Calculated properties

## reaction Ru(dmpd)2* + H* → Ru(dmpd)* + Hdmpd* on Ru(0001), Hdmpd: 2,4-dimethyl-1,3-pentadiene, dmpd: 2,4-dimethylpentadienyl
rev-vdW-DF2 results
remark: this method missed its lab check; the saddle is only one stage's, and another may be higher; DFT didn't follow the whole path
E<sub>act</sub> vs. separately adsorbed reactants: 0.90 eV

## a Si dangling bond (backed by two O and one Si) with added O near the interface of SiO2 on Si(110), 1.4 Å into the amorphous SiO2 from interface 1
HSE06 results
remark: one site in one model; shallow levels aren't counted; a lower structure may be missing; the passivant also bonds to other atoms
charge state stable for all Fermi levels in the Si band gap: -1 e

## planar-constrained hexagonal h-AlN with 25% of the cations replaced by B, zero pressure, one Al<sub>36</sub>B<sub>12</sub>N<sub>48</sub> SQS
r2SCAN+rVV10 results
average Bader charge of Al: 2.51 e
average Bader charge of B: 2.26 e
average Bader charge of N: -2.45 e

## reduced-density amorphous InGaZnO<sub>4</sub> (ρ = 5.24 g cm⁻³), H atom (neighbours In at 2.29 Å (which has 5 O); nearest O at 2.36 and 2.42 Å) with the most spin in its sphere at interstitial H (charge 0; as H on metal; nearest metals In at 2.3 Å, Ga at 3.1 Å, In at 3.1 Å, Zn at 3.2 Å and In at 3.2 Å)
LAK on r2SCAN geometries results
remark: a learned potential made the glass; this form is never the stable one in HSE06
local s spin magnetization inside the PAW sphere: 0.322 electrons

## Sc-doped wurtzite GaN with Sc on 41.7% of cation sites, (0001) monodomain film, in-plane biaxial strain +3%, a single quasi-random Ga<sub>28</sub>Sc<sub>20</sub>N<sub>48</sub> configuration
r²SCAN results
remark: not checked against measurements
e33 piezoelectric coefficient: 3.19 C m⁻²
e31 piezoelectric coefficient: -0.43 C m⁻²
e15 piezoelectric coefficient: -0.06 C m⁻²
substrate-clamped piezoelectric coefficient (e<sub>31</sub>,f): -3.07 C m⁻²

## vanadium on Mo's site beside a vacancy of Te in free-standing monolayer 2H-MoTe2
HSE06 results
remark: such sites, shapes and spins missed their lab check
nearest-neighbor V–Te distance in charge state -2: 2.64 angstrom
atomic charge of V by Bader partitioning, total charge -2: 1.08 e

## process CoClBr<sub>2</sub>(g) + e⁻ → CoClBr(g) + Br⁺(g) + 2e⁻
PBE0-D3(BJ)//ωB97X-D3(BJ) results
remark: not checked against measurements
thermodynamic threshold (T = 0 K): 13.20 eV

## Si(111), with one H on each top Si atom, etch step (*Si)SiH(OH)2 + H2O(g) → *SiH + SiH(OH)3(g) (H2O breaking the last Si-Si back bond), 1.15 nm² cell
transition-state theory on RPBE//r2SCAN+rVV10 results
remark: r2SCAN+rVV10 missed its lab check on barriers
log10 of the pseudo-first-order rate constant in s⁻¹ per free site, from the gas at 1 Torr and 25 °C: -18.7
log10 of the pseudo-first-order rate constant in s⁻¹ per free site, from the gas at 1 Torr and 250 °C: -9.8
log10 of the pseudo-first-order rate constant in s⁻¹ per free site, from the gas at 1 Torr and 600 °C: -5.0

## HCl adsorbed on GaAs(100)-(2×2), ending in As-S pairs, coverage 0.78 × 10¹⁴ cm⁻², molecular state
r2SCAN+rVV10 results
deformation energy of the substrate: 0.02 eV
adsorbate deformation energy: 0.02 eV
adsorbate-slab interaction energy, excluding deformation energies: -0.41 eV
nonlocal correlation contribution to the adsorption energy (dispersion): -0.13 eV
ΔZPE of adsorption: 0.03 eV
highest harmonic wavenumber of the adsorbate: 2461 cm^-1

## homogeneous gas-phase silylation step RhCl3 + Si2H6 → Rh(SiH3)Cl2 + SiH3Cl
r2SCAN-D4 on a saddle from the learned potential OrbMol-v2 results
remark: not checked against measurements; DFT didn't confirm this saddle; a ground state's spin is unsure
transition-state electronic energy relative to the separated reactants (triplet path): -89.2 kJ/mol

## In-Ga-Zn oxide (amorphous, 3:1:1 metal atomic ratio), O atom (bonded to 2 In and 1 Zn; 3.22 Å from the defect) at an O vacancy holding two H (charge 0; as two H on metals; the missing O was bonded to 3 In; nearest metals In at 2.0 Å, In at 2.2 Å, In at 2.5 Å, Zn at 2.6 Å and In at 3.6 Å)
HSE06 on r2SCAN geometries results
remark: such values missed their lab check; a learned potential made the glass
oxygen-17 quadrupolar coupling C_Q: -5.05 MHz

## Ti_3 cluster on α-Al<sub>2</sub>O<sub>3</sub>(0001) hydroxylated with 15.3 bridging OH per nm², putative ground state, reactive adsorption included
r2SCAN+rVV10 results
remark: this method missed its lab check; it reacts with the surface, and a lower structure may well be missing
energy gain per atom on clustering of isolated adatoms (positive if clustering is favourable): 3.49 eV
formation energy per metal atom (reference: bulk metal): 0.04 eV
cluster binding energy per atom with respect to atoms in vacuum (> 0 if bound): 4.84 eV

## B-doped wurtzite Al<sub>0.67</sub>Sc<sub>0.33</sub>N with B on 4.17% of cation sites, zero pressure, one Al<sub>30</sub>Sc<sub>16</sub>B<sub>2</sub>N<sub>48</sub> SQS, single-domain state
PBEsol results
remark: the same calculation in r2SCAN+rVV10 missed its lab check
piezoelectric charge coefficient (d33): 34.2 pm/V
piezoelectric charge coefficient (d31): -12.3 pm/V
piezoelectric charge coefficient (d15): -2.4 pm/V
d33,f (clamped film, along c): 16.41 pm/V

## reaction Al(CH3)2(Cp)* → Al(CH3)(Cp)* + CH3* on Al/Co-terminated CoAl(110)
RPBE//rev-vdW-DF2 results
remark: no saddle, as the path falls straight to the products; the top lies below the separated reactants or products
maximum energy along the proposed reaction path, relative to the gas-phase reactant: -0.19 eV

## wurtzite ZnO in P63mc, Ag on Zn's site, charge +1, spin 1, about Cs symmetry, nucleus: Zn with 4 O at 1.95 to 2.03 Å, 3.24 Å from the atom with the most spin
HSE06 results
remark: the isotropic part lacks core polarization
smallest-magnitude principal value of the ⁶⁷Zn hyperfine tensor: -4.48 MHz
⁶⁷Zn principal hyperfine coupling constant (intermediate in magnitude): -5.99 MHz
principal component of A(⁶⁷Zn) with the largest absolute value: -6.08 MHz

## bare monoclinic ZrO2(-111), ordered monolayer of the thiol C12H10S (R-SH → RS* + H*, R = biphenyl-4-yl, H* on a surface anion), 2.25 molecules per nm², 1 per cell
rev-vdW-DF2 results
remark: this kind of calculation missed its lab check; such tilts were far too large
θ<sub>tilt</sub> of the chains (vs surface normal): 58 deg

## amorphous In-Ga-O with In:Ga = 1:5, O atom (bonded to 3 Ga; 3.43 Å from the defect) at interstitial H (charge -1; as H on metal; nearest metals Ga at 1.6 Å, Ga at 2.6 Å, Ga at 3.1 Å, Ga at 3.2 Å and Ga at 3.3 Å)
HSE06 on r2SCAN geometries results
remark: such values missed their lab check; a learned potential made the glass; usually not the lowest form at this charge
oxygen-17 quadrupolar coupling C_Q: -5.63 MHz

## niobium arsenide NbAs in I4<sub>1</sub>md, #109, glide by [1-10] on the (112) slip plane, cut between adjacent atomic planes with a spacing of 1.89 Å
r²SCAN results
remark: not checked against measurements
unstable stacking fault energy γ<sub>usf</sub> with relaxation only normal to the slip plane: 2472 mJ/m²
normalized displacement at the GSFE curve maximum, with atoms relaxed only normal to the fault plane: 0.5
maximum restoring stress, relaxation along the plane normal only: 20.47 GPa

## β-Ga<sub>2</sub>O<sub>3</sub>:Ce (C2/m) with [Ce] = 1.6×10²¹ cm⁻³ (4.17% of the Ga sites), ordered neutral dopants, site CN = 6 (O neighbors), undoped-host lattice (r2SCAN), site sym. m, w/o SOC
r²SCAN results
remark: not checked against measurements; one dopant per cell can't show mixed charge states; dopant states pin the Fermi level, so the carrier count is an estimate
number of delocalised electrons contributed per dopant: 0.20

## S loss from SiS<sub>2</sub>⁺ to give SiS⁺ in the gas phase
ωB97M-V//ωB97X-D3(BJ) results
remark: not checked against measurements
reaction energy for dissociation at 0 K: 3.33 eV

## amorphous In-Zn-O with In:Zn = 1:5, O atom (bonded to 1 In and 3 Zn; 3.21 Å from the defect) at an O vacancy (charge 0; the missing O was bonded to 4 Zn; nearest metals Zn at 1.4 Å, Zn at 1.7 Å, Zn at 2.1 Å, Zn at 2.5 Å and Zn at 3.6 Å)
r²SCAN results
remark: such values missed their lab check; a learned potential made the glass
oxygen-17 quadrupolar coupling C_Q: 2.20 MHz
EFG asymmetry parameter η: 0.83

## AlN in P63mc, ordered alloy with Sb on 1 of 8 N sites, wurtzite structure, neutral Al8N7Sb cell of symmetry P3m1, in tension along [0001], other stresses relaxed
r²SCAN results
volume change at 10% tensile strain: 6.7 %

## m-phase HfO<sub>2</sub>(010) film between TiN(001) contacts, added N atom (bonded to 1 Ti at 1.90 Å and 2 Hf at 1.95 to 2.14 Å; 2.1 Å into the monoclinic HfO2(010) from the electrode's outer plane) at N on O's site (2.1 Å into the monoclinic HfO2(010) from the electrode's outer plane) in a stack
r²SCAN results
remark: one small model of the interface; the stack has a lower, rebuilt form; includes a wider rearrangement of the stack; atoms move off their sites
N Bader charge (ground state): -1.57 e
number of electrons gained by the core-ionized atom in bands within ~1 eV of E<sub>F</sub>: 0.00

## bare Mo(110), reaction [CH3S]* + Mo(CO)6 → [CH3S]Mo(CO)5* + CO at a full inhibitor layer of methanethiol (bound by MeSH → CH3S* + ½ H2; 7.8 per nm²), 1.54 nm² cell
rev-vdW-DF2//r2SCAN+rVV10 results
remark: not checked against measurements; from a constrained structure, not a true saddle
transition-state level, with the zero of energy at the separated reactants: 1.83 eV
barrier height measured from the adsorbed state: 2.20 eV

## CH<sub>2</sub>CH<sub>2</sub>CHC* dissociation to CHCH<sub>2</sub>CHC* + H* at the (211) surface of rhodium
harmonic transition-state theory on optB88-vdW//rev-vdW-DF2 results
remark: the same calculation in rev-vdW-DF2 missed its lab check on barriers
log10 k<sub>fwd</sub> (s⁻¹) at 200 °C: 8.9
log10 k<sub>fwd</sub> (s⁻¹) at 300 °C: 9.6
log10 k<sub>fwd</sub> (s⁻¹) at 400 °C: 10.1
300 °C reverse rate constant per site at unit coverages, log10(k/s⁻¹): 7.5

## gas-phase dissociative electron attachment e⁻ + InMe2(OCH2CF3) → InMe2⁻ + OCH2CF3
B2GP-PLYP-D3(BJ)//ωB97X-D3(BJ) results
remark: not checked against measurements
thermodynamic threshold (T = 0 K): 2.52 eV

## gaseous SiMe2I2, name: diiododimethylsilane
ωB97M-V without VV10//ωB97X-D3(BJ) results
net dipole moment: 2.24 D

## TiO<sub>2</sub> in its anatase form, (112) epilayer, biaxial strain +2%, SG C2/c, parent anatase axes, a ≤ b, single domain, T = 0 K, const. strain
PBEsol results
remark: the same calculation in r2SCAN+rVV10 missed its lab check
large-signal out-of-plane permittivity over ±1 MV/cm: 52.8
induced OOP polarization at a bias field of 1 MV/cm: 4.58 μC/cm²
dielectric energy storage density under a field of 1 MV/cm perpendicular to the film: 2.28 J/cm³

## the gas-phase dissociative electron attachment e⁻ + W(NtBu)(NMe2)2 → W(NMe2)2 + NtBu⁻
PBE0-D3(BJ)//ωB97X-D3(BJ) results
remark: not checked against measurements; a ground state's spin is unsure
thermodynamic threshold (T = 0 K): 5.52 eV

## amorphous HfO2 with 6.7 OH per nm², reaction C3H9OSi* + H* → C3H10OSi at a full inhibitor layer of hexamethyldisilazane (bound by SiMe3(NHSiMe3) + H* → SiC3H9* + SiC3H11N; 2.5 per nm²), 1.19 nm² cell
transition-state theory on ωB97M-V//r2SCAN+rVV10 results
remark: r2SCAN+rVV10 missed its lab check on layers' densities and losses; one patch of a glass that a learned potential made
E<sub>a</sub>(forward, 250 °C) in the Arrhenius rate law: 0.78 eV
log10 of the forward reaction rate constant in s⁻¹, T = 250 °C: 4.8
decadic logarithm of the reverse reaction rate constant, k in s⁻¹, at 250 °C: 12.9
Arrhenius activation energy of the gaseous product's desorption step, 250 °C: 1.45 eV
log10 of the first-order rate constant for desorption of the gaseous product in s⁻¹ at 250 °C: 4.4

## bond scission in SiH<sub>4</sub>* yielding SiH<sub>3</sub>* + H* on Si-terminated CoSi<sub>2</sub>(111) after adsorption of an additional 16.1 Si atoms nm⁻², 1.12 nm² of surface per periodic cell
harmonic transition-state theory on rev-vdW-DF2 results
remark: this method missed its lab check on clean surfaces' barriers
log10 k<sub>fwd</sub> (s⁻¹) at 200 °C: 5.5
log10 k<sub>fwd</sub> (s⁻¹) at 300 °C: 6.5
log10 k<sub>fwd</sub> (s⁻¹) at 400 °C: 7.2
300 °C reverse rate constant per site at unit coverages, log10(k/s⁻¹): -0.2
log10 of the reaction probability per incident gas molecule at 300 °C: -5.5

## α-cristobalite SiO2(101) with 4.9 single silanols per nm², surface O atom (bonded to H and Si, and to Mg of the adsorbate; 0.2 Å above the adsorbate-free surface's top heavy atom) beside intact adsorbed MgCp2, coverage 0.61 per nm²
r2SCAN ΔSCF on r2SCAN+rVV10 geometries results
remark: its lab check passed, but had no case like this; partly dissociated, with a bond stretched by over 18%
BE(O 1s) relative to E<sub>vac</sub> of the surface prior to adsorption (single-line experimental calibration): 538.86 eV
O 1s chemical shift referenced to the substrate's own O 1s line: 0.88 eV
initial-state term of ΔE<sub>B</sub>(O 1s) relative to the substrate line: 0.86 eV
O 1s final-state shift vs. the substrate line: 0.02 eV